{"formula": "single Fe atom adsorbed on clean orthorhombic NiSi(010) (Pnma axes, b shortest)", "xc": "transition-state theory on rev-vdW-DF2 with r2SCAN+rVV10's prefactor", "remark": "the same calculation in r2SCAN+rVV10 missed its lab check on barriers; probably depends on the cell's size; functionals disagree on its spin; the thin slab distorts; the surface is metastable, as it has a lower form", "rate per path of hopping in the easiest direction (25 °C) [s⁻¹]": 1.6e-09, "rate per path of hopping in the easiest direction (100 °C) [s⁻¹]": 3.5e-05, "rate per path of hopping in the easiest direction (250 °C) [s⁻¹]": 3.1, "rate per path of hopping in the easiest direction (400 °C) [s⁻¹]": 1700}
{"formula": "one adsorbed Zr atom on an Rh(110) substrate", "xc": "transition-state theory on PBEsol", "remark": "the same calculation in r2SCAN+rVV10 missed its lab check on barriers; the adatom is metastable, as it's lower once it enters or rearranges the surface", "rate per path of hopping in the easiest direction (25 °C) [s⁻¹]": 2.3e+08, "rate per path of hopping in the easiest direction (100 °C) [s⁻¹]": 1.3e+09, "rate per path of hopping in the easiest direction (250 °C) [s⁻¹]": 9.8e+09, "rate per path of hopping in the easiest direction (400 °C) [s⁻¹]": 3e+10}
{"formula": "isolated Au adatom on strained Cu(111) (in-plane εxx = εyy = −3%)", "xc": "transition-state theory on RPBE with r2SCAN+rVV10's prefactor", "remark": "not checked against measurements; only a scale, as the barrier is under 3 kT", "rate per path of hopping in the easiest direction (25 °C) [s⁻¹]": 2.1e+11, "rate per path of hopping in the easiest direction (100 °C) [s⁻¹]": 2.9e+11, "rate per path of hopping in the easiest direction (250 °C) [s⁻¹]": 4.2e+11, "rate per path of hopping in the easiest direction (400 °C) [s⁻¹]": 5.2e+11}
{"formula": "one adsorbed Fe atom on an Zr(0001) substrate", "xc": "transition-state theory on r2SCAN+rVV10 with PBEsol's prefactor", "remark": "this method missed its lab check on barriers; the adatom is metastable, as it's lower once it enters or rearranges the surface; functionals disagree on its spin; the slab's magnetism may be an artefact; only a scale, as the barrier is under 3 kT", "rate per path of hopping in the easiest direction (250 °C) [s⁻¹]": 2e+11, "rate per path of hopping in the easiest direction (400 °C) [s⁻¹]": 3.7e+11}
{"formula": "one adsorbed Sn atom on an Os(0001) substrate", "xc": "transition-state theory on PBEsol with r2SCAN+rVV10's prefactor", "remark": "the same calculation in r2SCAN+rVV10 missed its lab check on barriers", "rate per path of hopping in the easiest direction (25 °C) [s⁻¹]": 1.4e+10, "rate per path of hopping in the easiest direction (100 °C) [s⁻¹]": 3.6e+10}
{"formula": "single Nb adatom on bare CoSi2(111), ending in a Si-Co-Si trilayer", "xc": "transition-state theory on rev-vdW-DF2 with r2SCAN+rVV10's prefactor", "remark": "the same calculation in r2SCAN+rVV10 missed its lab check on barriers", "rate per path of hopping in the easiest direction (25 °C) [s⁻¹]": 1.9e-23, "rate per path of hopping in the easiest direction (100 °C) [s⁻¹]": 2.7e-16, "rate per path of hopping in the easiest direction (250 °C) [s⁻¹]": 3.7e-08, "rate per path of hopping in the easiest direction (400 °C) [s⁻¹]": 0.0012}
{"formula": "single aluminum adatom supported on monolayer HfSe2 in the 1T phase", "xc": "transition-state theory on rev-vdW-DF2 with r2SCAN+rVV10's prefactor", "remark": "the same calculation in r2SCAN+rVV10 missed its lab check on barriers", "rate per path of hopping in the easiest direction (25 °C) [s⁻¹]": 7.4e+09, "rate per path of hopping in the easiest direction (100 °C) [s⁻¹]": 2.5e+10, "rate per path of hopping in the easiest direction (250 °C) [s⁻¹]": 1e+11}
{"formula": "isolated W adatom on strained Ir(111) (in-plane εxx = εyy = −1.5%)", "xc": "transition-state theory on RPBE with r2SCAN+rVV10's prefactor", "remark": "not checked against measurements", "rate per path of hopping in the easiest direction (25 °C) [s⁻¹]": 80, "rate per path of hopping in the easiest direction (100 °C) [s⁻¹]": 11000, "rate per path of hopping in the easiest direction (250 °C) [s⁻¹]": 2.8e+06, "rate per path of hopping in the easiest direction (400 °C) [s⁻¹]": 6.2e+07}
{"formula": "a single Ni adatom on Zn(0001)", "xc": "transition-state theory on RPBE", "remark": "the same calculation in r2SCAN+rVV10 missed its lab check on barriers; the adatom is partly embedded, or the surface buckles under it; the prefactor is assumed, and may be tenfold off; only a scale, as the barrier is under 3 kT", "rate per path of hopping in the easiest direction (250 °C) [s⁻¹]": 1e+12, "rate per path of hopping in the easiest direction (400 °C) [s⁻¹]": 2.2e+12}
{"formula": "a single C adatom on Ag(110)", "xc": "transition-state theory on r2SCAN+rVV10", "remark": "this method missed its lab check on barriers; the adatom is metastable, as it's lower once it enters or rearranges the surface", "rate per path of hopping in the easiest direction (25 °C) [s⁻¹]": 1.4e+09, "rate per path of hopping in the easiest direction (100 °C) [s⁻¹]": 7.3e+09, "rate per path of hopping in the easiest direction (250 °C) [s⁻¹]": 5e+10, "rate per path of hopping in the easiest direction (400 °C) [s⁻¹]": 1.4e+11}
{"formula": "a single Nb adatom on Pd(111)", "xc": "transition-state theory on r2SCAN+rVV10 with PBEsol's prefactor", "remark": "this method missed its lab check on barriers; the slab's magnetism may be an artefact; only a scale, as the barrier is under 3 kT", "rate per path of hopping in the easiest direction (100 °C) [s⁻¹]": 2.7e+11, "rate per path of hopping in the easiest direction (250 °C) [s⁻¹]": 5.7e+11, "rate per path of hopping in the easiest direction (400 °C) [s⁻¹]": 8.8e+11}
{"formula": "one adsorbed Zn atom on an W(100) substrate", "xc": "transition-state theory on RPBE with r2SCAN+rVV10's prefactor", "remark": "the same calculation in r2SCAN+rVV10 missed its lab check on barriers", "rate per path of hopping in the easiest direction (25 °C) [s⁻¹]": 930, "rate per path of hopping in the easiest direction (100 °C) [s⁻¹]": 83000, "rate per path of hopping in the easiest direction (250 °C) [s⁻¹]": 1.4e+07, "rate per path of hopping in the easiest direction (400 °C) [s⁻¹]": 2.4e+08}
{"formula": "a single Co adatom on Ta(110) under 3% of biaxial compression", "xc": "transition-state theory on r2SCAN+rVV10", "remark": "not checked against measurements; functionals disagree on its spin", "rate per path of hopping in the easiest direction (25 °C) [s⁻¹]": 53000, "rate per path of hopping in the easiest direction (100 °C) [s⁻¹]": 1.8e+06, "rate per path of hopping in the easiest direction (250 °C) [s⁻¹]": 1e+08, "rate per path of hopping in the easiest direction (400 °C) [s⁻¹]": 9.8e+08}
{"formula": "one adsorbed F atom on an Al(100) substrate", "xc": "transition-state theory on RPBE with r2SCAN+rVV10's prefactor", "remark": "the same calculation in r2SCAN+rVV10 missed its lab check on barriers", "rate per path of hopping in the easiest direction (25 °C) [s⁻¹]": 1.1e+11, "rate per path of hopping in the easiest direction (100 °C) [s⁻¹]": 2.6e+11}
{"formula": "one adsorbed Si atom on an Ni(111) substrate", "xc": "transition-state theory on r2SCAN+rVV10 with RPBE's prefactor", "remark": "this method missed its lab check on barriers", "rate per path of hopping in the easiest direction (25 °C) [s⁻¹]": 3e+10, "rate per path of hopping in the easiest direction (100 °C) [s⁻¹]": 7.9e+10}
{"formula": "a single Ir adatom on monolayer WS2", "xc": "transition-state theory on rev-vdW-DF2 with r2SCAN+rVV10's prefactor", "remark": "the same calculation in r2SCAN+rVV10 missed its lab check on barriers", "rate per path of hopping in the easiest direction (25 °C) [s⁻¹]": 3.3e-06, "rate per path of hopping in the easiest direction (100 °C) [s⁻¹]": 0.017, "rate per path of hopping in the easiest direction (250 °C) [s⁻¹]": 300, "rate per path of hopping in the easiest direction (400 °C) [s⁻¹]": 67000}
{"formula": "isolated Si adatom on monolayer-H-covered diamond(111), one H bonded to each top C atom", "xc": "transition-state theory on rev-vdW-DF2", "remark": "the same calculation in r2SCAN+rVV10 missed its lab check on barriers; the prefactor is assumed, and may be tenfold off; only a scale, as the barrier is under 3 kT", "rate per path of hopping in the easiest direction (25 °C) [s⁻¹]": 4.6e+11, "rate per path of hopping in the easiest direction (100 °C) [s⁻¹]": 9.7e+11, "rate per path of hopping in the easiest direction (250 °C) [s⁻¹]": 2.5e+12, "rate per path of hopping in the easiest direction (400 °C) [s⁻¹]": 4.4e+12}
{"formula": "P/GaN(10-10) (single adatom, bare surface)", "xc": "transition-state theory on PBEsol with r2SCAN+rVV10's prefactor", "remark": "the same calculation in r2SCAN+rVV10 missed its lab check on barriers", "rate per path of hopping in the easiest direction (25 °C) [s⁻¹]": 7.4e-08, "rate per path of hopping in the easiest direction (100 °C) [s⁻¹]": 0.00072, "rate per path of hopping in the easiest direction (250 °C) [s⁻¹]": 26, "rate per path of hopping in the easiest direction (400 °C) [s⁻¹]": 8700}
{"formula": "isolated Pt adatom on strained Au(111) (in-plane εxx = εyy = −3%)", "xc": "transition-state theory on PBEsol with r2SCAN+rVV10's prefactor", "remark": "not checked against measurements; only a scale, as the barrier is under 3 kT", "rate per path of hopping in the easiest direction (100 °C) [s⁻¹]": 1.4e+11, "rate per path of hopping in the easiest direction (250 °C) [s⁻¹]": 3e+11, "rate per path of hopping in the easiest direction (400 °C) [s⁻¹]": 4.6e+11}
{"formula": "In_1 on monolayer MoSe2", "xc": "transition-state theory on r2SCAN+rVV10", "remark": "this method missed its lab check on barriers; the program warned about an electronic state; only a scale, as the barrier is under 3 kT", "rate per path of hopping in the easiest direction (250 °C) [s⁻¹]": 2.3e+11, "rate per path of hopping in the easiest direction (400 °C) [s⁻¹]": 3.7e+11}
{"formula": "Si/TaC(100) (single adatom, bare surface)", "xc": "transition-state theory on rev-vdW-DF2 with r2SCAN+rVV10's prefactor", "remark": "the same calculation in r2SCAN+rVV10 missed its lab check on barriers", "rate per path of hopping in the easiest direction (25 °C) [s⁻¹]": 93, "rate per path of hopping in the easiest direction (100 °C) [s⁻¹]": 12000, "rate per path of hopping in the easiest direction (250 °C) [s⁻¹]": 2.8e+06, "rate per path of hopping in the easiest direction (400 °C) [s⁻¹]": 5.9e+07}
{"formula": "isolated Ru adatom on strained Pt(111) (in-plane εxx = εyy = −3%)", "xc": "transition-state theory on PBEsol with r2SCAN+rVV10's prefactor", "remark": "not checked against measurements; only a scale, as the barrier is under 3 kT", "rate per path of hopping in the easiest direction (400 °C) [s⁻¹]": 1.3e+11}
{"formula": "a single Zn adatom on TiN(111), with a full layer of O in the places of the next N", "xc": "transition-state theory on r2SCAN+rVV10", "remark": "this method missed its lab check on barriers; an idealized termination; the prefactor is assumed, and may be tenfold off; only a scale, as the barrier is under 3 kT", "rate per path of hopping in the easiest direction (25 °C) [s⁻¹]": 6e+12, "rate per path of hopping in the easiest direction (100 °C) [s⁻¹]": 7.5e+12, "rate per path of hopping in the easiest direction (250 °C) [s⁻¹]": 1.1e+13, "rate per path of hopping in the easiest direction (400 °C) [s⁻¹]": 1.4e+13}
{"formula": "Cr_1 on monolayer MoTe2", "xc": "transition-state theory on HSE06//r2SCAN+rVV10 with r2SCAN+rVV10's prefactor", "remark": "the same calculation in r2SCAN+rVV10 missed its lab check on barriers", "rate per path of hopping in the easiest direction (25 °C) [s⁻¹]": 4.2e+09, "rate per path of hopping in the easiest direction (100 °C) [s⁻¹]": 1.7e+10, "rate per path of hopping in the easiest direction (250 °C) [s⁻¹]": 8.5e+10, "rate per path of hopping in the easiest direction (400 °C) [s⁻¹]": 2.1e+11}
{"formula": "one adsorbed N atom on an Nb(100) substrate", "xc": "transition-state theory on PBEsol with r2SCAN+rVV10's prefactor", "remark": "the same calculation in r2SCAN+rVV10 missed its lab check on barriers", "rate per path of hopping in the easiest direction (25 °C) [s⁻¹]": 6.9e-18, "rate per path of hopping in the easiest direction (100 °C) [s⁻¹]": 8.2e-12, "rate per path of hopping in the easiest direction (250 °C) [s⁻¹]": 6.9e-05, "rate per path of hopping in the easiest direction (400 °C) [s⁻¹]": 0.48}
{"formula": "isolated V adatom on clean Ta-terminated θ-TaN(0001)", "xc": "transition-state theory on r2SCAN+rVV10 with rev-vdW-DF2's prefactor", "remark": "this method missed its lab check on barriers; the slab's magnetism may be an artefact", "rate per path of hopping in the easiest direction (25 °C) [s⁻¹]": 9e+09, "rate per path of hopping in the easiest direction (100 °C) [s⁻¹]": 2.7e+10, "rate per path of hopping in the easiest direction (250 °C) [s⁻¹]": 9.2e+10}
{"formula": "single Co atom adsorbed on a pseudomorphic Pd bilayer on Ru(0001)", "xc": "transition-state theory on r2SCAN+rVV10", "remark": "not checked against measurements; the added element's arrangement is assumed", "rate per path of hopping in the easiest direction (25 °C) [s⁻¹]": 1.4e+10, "rate per path of hopping in the easiest direction (100 °C) [s⁻¹]": 3.6e+10}
{"formula": "single rhodium adatom supported on monolayer HfS2 in the 1T phase", "xc": "transition-state theory on r2SCAN+rVV10", "remark": "this method missed its lab check on barriers", "rate per path of hopping in the easiest direction (25 °C) [s⁻¹]": 0.024, "rate per path of hopping in the easiest direction (100 °C) [s⁻¹]": 17, "rate per path of hopping in the easiest direction (250 °C) [s⁻¹]": 30000, "rate per path of hopping in the easiest direction (400 °C) [s⁻¹]": 1.9e+06}